La₃Mg₂O₁₄Sb₃ in R-3m, positive charge carriers (holes) by r2SCAN+SOC → Seebeck coefficient at 600 K (doping 1e+18 per cm³) 800 μV/K, Seebeck coefficient at 600 K (doping 1e+19 per cm³) 602 μV/K, Seebeck coefficient at 600 K (doping 1e+20 per cm³) 405 μV/K, Seebeck coefficient at 600 K (doping 1e+21 per cm³) 218 μV/K
AgSe₂Tb in I4₁md by r2SCAN+SOC (remark: The undoped crystal's own electrons and holes change the coefficient by 10 μV/K or more up to 10¹⁸ per cm³ at 900 K, and the second set's often at heavier doping and lower temperature too. Those values hang on the gap, and on giving electrons and holes the same relaxation time. r2SCAN usually makes a gap too narrow. In the DFT code and without spin-orbit coupling, HSE06 gives these bands a gap of 1.43 eV) → undoped carriers of each sign (600 K) 3e+15 per cm³, undoped carriers of each sign (900 K) 1.5e+17 per cm³
MnO₆RhSr in P312, temperature: 600 K by r²SCAN → lattice thermal conductivity (a) 3.9 W/(m K), lattice thermal conductivity (b) 3.9 W/(m K), lattice thermal conductivity (c) 1.9 W/(m K)
Mn₂S₆Te in C2/m by r2SCAN+rVV10 (remark: may be too low, without LO-TO splitting) → highest phonon frequency 369 cm-1
Be₂CaN₂ in I4/mcm by r²SCAN → mean phonon frequency (Ca) 202 cm-1, mean phonon frequency (Be) 702 cm-1, mean phonon frequency (N) 527 cm-1
Cu₆MgO₈ in Fm-3m by r²SCAN → mean on site force constant (Cu) 291 N/m, mean on site force constant (Mg) 110 N/m, mean on site force constant (O) 211 N/m
Sc2GeO5 in C2/c, electrons by r2SCAN+SOC → Seebeck coefficient at 900 K (doping 1e+18 per cm³) -698 μV/K, Seebeck coefficient at 900 K (doping 1e+19 per cm³) -500 μV/K, Seebeck coefficient at 900 K (doping 1e+20 per cm³) -304 μV/K, Seebeck coefficient at 900 K (doping 1e+21 per cm³) -123 μV/K
Ag₂BGaS₄ in I-4, positive charge carriers (holes) by HSE06+SOC → Seebeck coefficient at 300 K (doping 1e+18 per cm³) 604 μV/K, Seebeck coefficient at 300 K (doping 1e+19 per cm³) 407 μV/K, Seebeck coefficient at 300 K (doping 1e+20 per cm³) 223 μV/K, Seebeck coefficient at 300 K (doping 1e+21 per cm³) 102 μV/K
CaMnSb2 in P4/nmm by r2SCAN+rVV10 (remark: In frozen waves, with the same functional and other k-points, the mode nearest to the one at 125i cm⁻¹ lies at 73i, so that frequency is doubtful) → percent change of axes for 1 percent of volume (a) 0.24, percent change of axes for 1 percent of volume (c) 0.53
GeO₅PtSr in C2/c, n-type conduction by r2SCAN+SOC (remark: The undoped crystal's own electrons and holes change the coefficient by 10 μV/K or more up to 10¹⁸ per cm³ at 600 K and up to 10¹⁹ at 900 K, and the second set's often at heavier doping and lower temperature too. Those values hang on the gap, and on giving electrons and holes the same relaxation time. r2SCAN usually makes a gap too narrow. HSE06 gives these bands a gap of 1.90 eV) → Seebeck coefficient at 300 K (doping 1e+18 per cm³) -505 μV/K, Seebeck coefficient at 300 K (doping 1e+19 per cm³) -309 μV/K, Seebeck coefficient at 300 K (doping 1e+20 per cm³) -133 μV/K, Seebeck coefficient at 300 K (doping 1e+21 per cm³) -30 μV/K
BO₈P₂RbZn in P-1, temperature: 300 K by r²SCAN → median speed (heat carriers along the worst direction) 1.4 km/s, median lifetime (heat carriers along the worst direction) 6.5 ps
EuGe₃ in P6₃/mmc by r²SCAN → highest mode slope -1.6 cm-1/GPa, highest mode Gruneisen parameter -0.39, least Gruneisen parameter of modes from 50 cm-1 -0.39, bulk modulus 48 GPa
F₇HK₂Ti in P2₁/m, positive charge carriers (holes) by r2SCAN+SOC (remark: The holes are so heavy that they may hop rather than move in bands, which the calculation assumes) → highest power factor over relaxation time (300 K) 7.8 ×10¹⁰ W/(m K² s), highest power factor over relaxation time (600 K) 5.8 ×10¹⁰ W/(m K² s), highest power factor over relaxation time (900 K) 4.5 ×10¹⁰ W/(m K² s)
γ-magnesium silver antimonide, positive charge carriers (holes) by r2SCAN+SOC (remark: The undoped crystal's own electrons and holes change the coefficient by 10 μV/K or more up to 10²¹ per cm³ at 300 K, up to 10²¹ at 600 K and up to 10²¹ at 900 K, and the second set's often at heavier doping and lower temperature too. Those values hang on the overlap, and on giving electrons and holes the same relaxation time. r2SCAN can close a real gap. HSE06 gives these bands no gap) → Seebeck coefficient at 600 K (doping 1e+18 per cm³) 0 μV/K, Seebeck coefficient at 600 K (doping 1e+19 per cm³) 0 μV/K, Seebeck coefficient at 600 K (doping 1e+20 per cm³) 2 μV/K, Seebeck coefficient at 600 K (doping 1e+21 per cm³) 16 μV/K
FeOCl-type titanium nitride iodide, positive charge carriers (holes) by r2SCAN+SOC (remark: The undoped crystal's own electrons and holes change the coefficient by 10 μV/K or more up to 10¹⁹ per cm³ at 300 K, up to 10²⁰ at 600 K and up to 10²⁰ at 900 K, and the second set's often at heavier doping and lower temperature too. Those values, of which some even have their sign reversed, hang on the gap, and on giving electrons and holes the same relaxation time. r2SCAN usually makes a gap too narrow. HSE06 gives these bands a gap of 0.47 eV) → highest power factor over relaxation time (300 K) 21 ×10¹⁰ W/(m K² s), highest power factor over relaxation time (600 K) 61 ×10¹⁰ W/(m K² s), highest power factor over relaxation time (900 K) 99 ×10¹⁰ W/(m K² s)
BaCaP₂Zn in Cmc2₁ by r2SCAN+rVV10 (remark: without LO-TO splitting) → highest zone-center phonon frequency 295 cm-1
LiSr3NbO6 in R-3c by r²SCAN → band gap's slope at 300 K (by vibrations at a fixed lattice) -0.70 meV/K, band gap's zero point shift (by vibrations at a fixed lattice) -590 meV, band gap's shift at 300 K (by vibrations at a fixed lattice) -690 meV
B1 lead(II) selenide by r2SCAN+rVV10 and r2SCAN → strongest Raman line efficiency 0 ×10⁻⁹ per cm per sr, total Raman efficiency 0 ×10⁻⁹ per cm per sr, mean electronic permittivity 17.59; vs lab value: electronic permittivity 22.9 (NaCl type, 300 K)
N₅Zr₄ in C2/m by r²SCAN → superconducting gap 1.2 meV, gap spread 72 %, London penetration depth 92 nm, coherence length 41 nm, Sommerfeld coefficient with phonon enhancement 8.2 mJ/(K² mol of formula units), states of both spins at Fermi level 0.23 per eV per atom
NaCl-type terbium monophosphide, positive charge carriers (holes) by HSE → Seebeck coefficient at 600 K (doping 1e+18 per cm³) -9 μV/K, Seebeck coefficient at 600 K (doping 1e+19 per cm³) -9 μV/K, Seebeck coefficient at 600 K (doping 1e+20 per cm³) -6 μV/K, Seebeck coefficient at 600 K (doping 1e+21 per cm³) 30 μV/K
In₂SiTe in I-42d, positive charge carriers (holes) by HSE06+SOC → Seebeck coefficient at 300 K (doping 1e+18 per cm³) 384 μV/K, Seebeck coefficient at 300 K (doping 1e+19 per cm³) 219 μV/K, Seebeck coefficient at 300 K (doping 1e+20 per cm³) 101 μV/K, Seebeck coefficient at 300 K (doping 1e+21 per cm³) 34 μV/K
spinel magnesium scandium selenide, temperature: 600 K by r²SCAN → frequency below which heat is carried in 100 nm grains (50%) 51 cm-1, frequency below which heat is carried in 100 nm grains (90%) 138 cm-1
BaNd₂O₄ in Pnma by r²SCAN → static dielectric constant 23.1
As₂Ca₄Te in Fd-3m by r2SCAN and r2SCAN+rVV10 → static dielectric constant 9.0
sodium tetratungstate (Na₂W₄O₁₃) in C2/m by r²SCAN (remark: has imaginary modes; without LO-TO splitting) → highest zone-center phonon frequency 973 cm-1
gamma-lithium orthothiophosphate, positive charge carriers (holes) by r2SCAN+SOC → Seebeck coefficient at 300 K (doping 1e+18 per cm³) 582 μV/K, Seebeck coefficient at 300 K (doping 1e+19 per cm³) 386 μV/K, Seebeck coefficient at 300 K (doping 1e+20 per cm³) 210 μV/K, Seebeck coefficient at 300 K (doping 1e+21 per cm³) 95 μV/K
Bi₂BrLuO₄ in P4/mmm, temperature: 300 K by r²SCAN → median free path (heat carriers) 29 nm, median speed (heat carriers) 2.0 km/s, median lifetime (heat carriers) 14 ps
NdAuGe in P63mc by r²SCAN → rms displacement at 298 K (Nd, c) 0.085 Å, rms displacement at 298 K (Nd, perpendicular to c) 0.093 Å, rms displacement at 298 K (Au, c) 0.119 Å, rms displacement at 298 K (Au, perpendicular to c) 0.084 Å, rms displacement at 298 K (Ge, c) 0.120 Å, rms displacement at 298 K (Ge, perpendicular to c) 0.078 Å
AgAlGeTe₄ in I-4, temperature: 600 K by r2SCAN+rVV10 → lattice thermal conductivity 1.2 W/(m K), isotopically pure lattice thermal conductivity 1.2 W/(m K), lattice thermal conductivity in 100 nm grains 0.85 W/(m K), lattice thermal diffusivity 0.88 mm²/s, isochoric heat capacity 1.32 MJ/(m³ K), heat capacity weighted anharmonic linewidth percent of frequency 3.8
Sr4N2Se in Cmcm, at 300 K by r²SCAN → frequency below which heat is carried in 100 nm grains (50%) 68 cm-1, frequency below which heat is carried in 100 nm grains (90%) 229 cm-1
In₂S₅Zn₂ in P6₃mc, temperature: 300 K by r2SCAN+rVV10 → median free path (heat carriers) 31 nm, median speed (heat carriers) 2.1 km/s, median lifetime (heat carriers) 15 ps
IrMgO₄ in Pnc2, temperature: 300 K by r²SCAN → cubic forces at classical thermal displacements percent of harmonic 14, four phonon percent of heat carrying phonons scattering 3, tunnelling percent of conductivity 1